r2SCAN on HSE06 geometries gives a V_Ge center in rutile germanium dioxide (charge 0, spin 1, about Cs symmetry, nucleus: O with 2 Ge at 1.78 Å, 2.21 Å from the atom with the most spin, mean of 2 alike) (remark: a lower, rearranged state exists; the state is in doubt; the ground state is unsure) a quadrupole coupling eQVzz/h of ¹⁷O of 6.81 MHz and a net spin on the atom (in its Voronoi cell) of 0.103 electrons.
PBE0-D3(BJ) gives the gas-phase reaction SnI3 → SnI2 + I a bond dissociation enthalpy at 298 K of 111.4 kJ/mol and a reaction entropy at 298 K and 1 bar of 124 J/(mol K).
DFT-HSE06 predicts that an O vacancy in amorphous In-Ga-Zn oxide (In:Ga:Zn = 4:2:3) (mean over 5 sites with 1 In + 1 Ga + 1 Zn around the O site) (remark: a learned potential made the glass; not checked against measurements; the RPA puts such levels lower in energy; leaves out sites that trap nothing; some of its traps are shallow in r2SCAN, and may ionise in a larger cell) has a transition level below conduction band (+2/0, with both charges kept at one site) of 0.14 eV.
r2SCAN+rVV10 gives the removal of one surface atom as RuO2F2(g) on Ru(0001)-(2×2)-O (0.25 ML, hcp sites) after adsorption of 23.8 F/nm² (lateral cell area of 1.01 nm²) (remark: not checked against measurements; a rebuilt layer, which a real surface needn't reach; an upper bound) a removal energy (at the easiest site found, with any ligands taken from the surface) of 3.83 eV.
LAK gives IrLaSi3 in I4mm, #107 (at the r2SCAN equilibrium geometry) a mean Fermi velocity of 6.62 ×10⁵ m/s.
RPBE ΔSCF on r2SCAN+rVV10 geometries predicts that a surface Al atom (bonded to 6 Ni and 4 Al, and to O of the adsorbate; 0.1 Å above the adsorbate-free surface's top heavy atom; one of 2 alike) beside intact adsorbed SO2 on bare, unpassivated (110) NiAl (1.08 nm⁻² coverage) (remark: its lab check passed, but had no case like this; its calibration, in a metal, may not carry over) has a core-level Al 2p3/2 binding energy (from the Fermi level, calibrated to one measured line) of 72.85 eV.
PBEsol on HSE06 geometries gives V_Ga-H_i in gallium arsenide (0 charge state, spin-1, near-Cs symmetry) (remark: the ground state is unsure; not a gapped ground state in this method) a net spin on all the As atoms of 1.63 electrons, a net spin on all the Ga atoms of 0.34 electrons and a net spin on all the H atoms of 0.03 electrons.
r2SCAN + SOC + Boltzmann transport with a constant mean free path gives MoYC2 in Pnma, #62 (r²SCAN geometry, b < a < c setting) (remark: not checked against measurements) a transverse orbital magnetoresistance Δρ/ρ (averaged over three axes, with field times mean free path at 100 T nm) of 3.4 %, a transverse orbital magnetoresistance Δρ/ρ (averaged over three axes, with field times mean free path at 1000 T nm) of 88 %, a longitudinal orbital magnetoresistance Δρ/ρ (averaged over three axes, with field times mean free path at 100 T nm) of 0.84 % and a longitudinal orbital magnetoresistance Δρ/ρ (averaged over three axes, with field times mean free path at 1000 T nm) of 15 %.
r2SCAN+rVV10 gives a free-standing (001) slab of polar orthorhombic (Pca21) Hf0.5Zr0.5O2 with 2 cation layers ([001] polar axis, Hf and Zr on alternating atomic planes, coverage per 26 Å² of 1 OH⁻ (positive face) and 1 H⁺ (negative face)) (remark: not checked against measurements; it may have no barrier to the lower form; only metastable) an effective coordination number in cation layer 1 (counted from the polarization's positive face) of 5.4 and an effective coordination number in cation layer 2 (counted from the polarization's positive face) of 5.6.
r2SCAN+rVV10 gives a (001) superlattice of rutile TiO2 and GeO2 (2 and 1 cation planes in turn, stress-free, space group P21/c) (remark: not checked against measurements) a share of O in the valence band edge of 0.99, a share of Ti in the conduction band edge of 0.80, a share of Ge in the conduction band edge of 0.12 and a share of O in the conduction band edge of 0.08.
HSE06 on r2SCAN geometries gives an O atom (bonded to 2 In and 2 Zn; 3.14 Å from the defect) at an O vacancy (charge 0; the missing O was bonded to 1 Ga and 2 Zn; nearest metals Ga at 1.6 Å, Zn at 1.7 Å, Zn at 1.7 Å, Zn at 3.0 Å and Zn at 3.2 Å) in non-crystalline In–Ga–Zn oxide with [In]:[Ga]:[Zn] = 5:1:3 (remark: such values missed their lab check; a learned potential made the glass) a quadrupole coupling C_Q of ¹⁷O of -2.75 MHz.
r2SCAN+rVV10 predicts that the reaction [C4H9S]* + Zr(NMe2)4 → NMe2* + [C4H9S]Zr(NMe2)3 (Zr(NMe2)4 = tetrakis(dimethylamido)zirconium) at a full inhibitor layer of butanethiol (bound by BuSH → C4H9S* + ½ H2; 6.1 per nm²), less one molecule per cell, on clean copper (111) surface (lateral cell area: 1.48 nm²) (remark: not checked against measurements; a higher saddle may lie on the way; a surface atom is drawn up, over an unknown barrier; an inhibitor lifts off the surface, over an unknown barrier; from a constrained structure, not a true saddle; the true top may be higher) has a transition-state energy (relative to the separated reactants) of 2.43 eV and an activation barrier (from the adsorbed state) of 3.12 eV.
B3LYP-D4/C-PCM gives the breaking of the Al-O bond in a cluster model of Al2O3, Al(OH)2(H2O)-OAl(OH)2(H2O), on reaction with HCl in the aqueous phase (3 extra explicit H2O, [preassociated etchant] = 1 M, via initial coordination of the entering group to the metal) (remark: this method missed its lab check; the metal has fewer neighbors than in many solids, so may react far more easily than its film; the metal may hold too few waters; ωB97M-V's barriers on metals are below measured ones; forms with a further bridge, which can be much lower, were left out) a Gibbs energy rise at 25 °C (between the two points that set ωB97M-V's barrier) of 55.3 kJ/mol.
RPBE on r2SCAN geometries gives titanium on a niobium site at a coherent twin boundary (CTB) on (112) in niobium in Im-3m, #229 (after a lateral shift from the ideal structure) (remark: not checked against measurements) a segregation energy (on the site nearest the fault plane, negative if bound) of -0.109 eV.
PBE0-D3(BJ)//ωB97X-D3(BJ) gives the Br⁻ + GaBr2⁺ ion-pair channel of gas-phase GaBr3 under electron impact (remark: not checked against measurements) a thermochemical threshold energy at 0 K of 8.04 eV.
LC-ωPBE-D3(BJ)/SMD//B3LYP-D4 predicts that the aqueous cleavage of the Si-N bond of Si(OSiH3)2(OH)-NHSiH3 (a cluster model of silicon oxynitride) by OH⁻ (3 further explicit waters, etchant at 1 mol/L, associative path) (remark: this method missed its lab check; in ωB97M-V/SMD it lies below a neighboring minimum, so is no barrier from that side) has a Gibbs energy of the third transition state relative to the separated reactants (Si-N breaks and H transfer, 25 °C) of 28.9 kJ/mol.
binary-encounter-Bethe (BEB) theory on Hartree-Fock orbitals with an ωB97M-V threshold predicts that gaseous SiEtCl (name: chloro(ethyl)silicon) (remark: not checked against measurements) has a total electron-impact ionization cross section at 10 eV of 0.311 Å², a total electron-impact ionization cross section at 12 eV of 0.802 Å², a total electron-impact ionization cross section at 15 eV of 2.11 Å², a total electron-impact ionization cross section at 20 eV of 4.95 Å², a total electron-impact ionization cross section at 30 eV of 8.80 Å² and a total electron-impact ionization cross section at 50 eV of 11.7 Å².
transition-state theory on optB88-vdW//r2SCAN+rVV10 (no better than guessing on published processes) predicts that the initial uptake of RuO4 after the inhibitor pyridine (100 Pa; a full layer wherever it stays) on bare Cu(111) versus methylated amorphous SiO2 (a model of SiOCH), with 2.8 Si-CH3 and 1.4 OH per nm² (precursor at 10 Pa) (remark: r2SCAN+rVV10 missed its lab check on sticking probabilities; first steps on ideal surfaces, not a film's selectivity; one patch of a glass that a learned potential made; the slab may have a lower form; this approach missed its lab check on selectivity; uptake on Cu(111) is rough; uptake on SiOCH may be too low) has a log10 of the uptake rate on Cu(111) over that on SiOCH (150 °C) of 12.0, a log10 of the uptake rate on Cu(111) over that on SiOCH (250 °C) of 10.5 and a log10 of the uptake rate on Cu(111) over that on SiOCH (350 °C) of 9.5.
transition-state theory on rev-vdW-DF2//r2SCAN+rVV10 (no better than guessing on published processes) gives the initial uptake of bis(ethylcyclopentadienyl)ruthenium after the inhibitor acetic acid (100 Pa; a layer with a one-molecule gap in each cell wherever it stays) on unterminated Ru(0001) versus AlN(0001) bearing three NH2 and one NH3 per four top-layer Al atoms (one on each atom) (at 10 Pa precursor) (remark: this method missed its lab check on sticking probabilities; first steps on ideal surfaces, not a film's selectivity; this approach missed its lab check on selectivity; uptake on AlN may be too low; uptake on Ru(0001) is rough) a log10 of the uptake rate on Ru(0001) over that on AlN (150 °C) of 25.1, a log10 of the uptake rate on Ru(0001) over that on AlN (250 °C) of 20.1 and a log10 of the uptake rate on Ru(0001) over that on AlN (350 °C) of 16.7.
DD-r2SCAN + one-dimensional multiphonon theory with HSE06 coupling gives Sn_Ga-V_O in IGZO in P2/m, #10 (cation-ordered structure, O site coordinated by 2 Ga + 2 Zn (mean distance 1.99 Å), total magnetic moment 1 μB for q = +2 and 0 μB for q = +1) (remark: one charge is never the lowest (negative U); the pair isn't bound at some charges; other routes probably dominate; such values missed their lab check badly, and real capture can be far faster) a direct multiphonon capture cross-section at 300 K (electron capture at charge +2) of 2.4e-17 cm² and a direct multiphonon capture cross-section at 300 K (hole capture at charge +1) of 6.4e-21 cm².
HSE06-D3(BJ)//r2SCAN+rVV10 with a ωB97M-V cluster correction gives the reaction Si3H8(g) → Si3H7* + H* (dissociative adsorption) at the two atoms of one dimer (bare Si and bare Si) on H-terminated Si(001)-2×1 (except at the reaction site) (periodic cell with a 2.36 nm² cross section) (remark: not checked against measurements) an adsorption energy before reaction (negative if bound) of -0.76 eV and a reaction energy (from the separated reactants to the product) of -2.78 eV.
r2SCAN on HSE06 geometries predicts that Fe_Ga-V_Ga in gallium nitride (charge -2, spin 3, about C1 symmetry, nucleus: Fe with 4 N at 1.84 to 2.00 Å, part of the defect and with the most spin) (remark: transition-metal guests' couplings missed their lab check; the orbital term is left out, and may be large) has an isotropic ⁵⁷Fe hyperfine coupling a of -7.78 MHz and an axial ⁵⁷Fe hyperfine coupling b (A∥ = a + 2b) of -0.35 MHz.
DFT-r2SCAN predicts that the Σ5 (210)[001] symmetric tilt grain boundary in fluorite CoSi2 (remark: not checked against measurements; may include another fault beside the boundary; a lower structure may exist) has a work of separation of 3.23 J/m².
r2SCAN+rVV10 gives gadolinium-doped zinc blende AlN, 41.7 at.% on the cation sublattice (stress-free, Al28Gd20N48 SQS supercell, one configuration) a mean Bader charge of Al of 2.47 e, a mean Bader charge of Gd of 1.84 e and a mean Bader charge of N of -2.21 e.
HSE06+D3(BJ)//r2SCAN+rVV10 gives Ru_4 on clean MgO(100) (unreacted with the surface) (remark: the same calculation in r2SCAN+rVV10 missed its lab check; the program warned about an electronic state) an energy of the heaped or upright form less the flat-lying form of -0.35 eV.
ωB97M-V//ωB97X-D3(BJ) predicts that the gas-phase dissociation Ru(allyl)Cl(CO)2⁻ → Ru(allyl)(CO)2⁻ + Cl (remark: not checked against measurements) has a dissociation energy at 0 K of 3.50 eV.
r2SCAN + SOC predicts that Mo2NiB2 in Immm (r2SCAN structure, axes a < b < c) has a ballistic conductance per area (across the (001) plane) of 0.406 ×10¹⁵ S/m², a ballistic conductance per area (across the (100) plane) of 0.401 ×10¹⁵ S/m², a ballistic conductance per area (across the (010) plane) of 0.435 ×10¹⁵ S/m², a ballistic conductance per area (across the (110) plane) of 0.426 ×10¹⁵ S/m², a ballistic conductance per area (across the (101) plane) of 0.397 ×10¹⁵ S/m² and a ballistic conductance per area (across the (011) plane) of 0.433 ×10¹⁵ S/m².
transition-state theory on HSE06-D3(BJ)//r2SCAN+rVV10 predicts that Mo(CO)6 adsorbed on a full inhibitor layer of butyl(dimethylamino)dimethylsilane (bound by SiMe2(nBu)(NMe2) + H* → SiC6H15* + C2H7N; 2.7 per nm²) on amorphous Al2O3 surface bearing 7.2 OH groups per nm² (1.11 nm² supercell, gas pressure 10 Pa) (remark: not checked against measurements; one patch of a glass that a learned potential made; the slab has a lower form; with estimated vibrations) has a log10 of the equilibrium fractional coverage by the intact molecule, ignoring reactions (250 °C) of -8.6.
CCSD(T)//ωB97X-D3(BJ) gives the SiCl2Br + F⁻ channel of DEA to gaseous SiFCl2Br (remark: not checked against measurements) a thermochemical threshold energy at 0 K of 3.25 eV.
DFT-PBEsol gives SrZrO3 perovskite ((001)-oriented film under +2% biaxial strain, Pnma phase, pseudocubic axes with a ≤ b, single domain, constant strain, T = 0 K) (remark: not checked against measurements) a mean static permittivity of 47.7, a static permittivity normal to the film of 34.6, a static permittivity along a of 54.2, a static permittivity along b of 54.2 and a static permittivity along c of 34.6.
HSE06 on r2SCAN geometries predicts that an In atom (bonded to 6 O at 2.13 to 2.46 Å) in non-crystalline In–Ga–Zn oxide with [In]:[Ga]:[Zn] = 2:1:2 (quenched structure 1, no defects) (remark: such values missed their lab check, which had only other elements; a learned potential made the glass) has a quadrupole coupling C_Q of ¹¹⁵In of 124 MHz.
HSE06 ΔSCF predicts that the mean line of the regular Zn atoms inside the amorphous InGa3Zn2O8 in a stack of Al2O3 on InGa3Zn2O8 (both amorphous) (remark: one small model of the interface) has a core-level Zn 2p3/2 binding energy (from the valence band maximum of amorphous InGa3Zn2O8, calibrated to one measured line) of 1019.13 eV.